crystal, symmetry, case, theory, calculated smallest direct gap [eV]
Zn2CdSe3, Cc, "(010)-oriented surface, 6.1 Å film", HSE, 2.632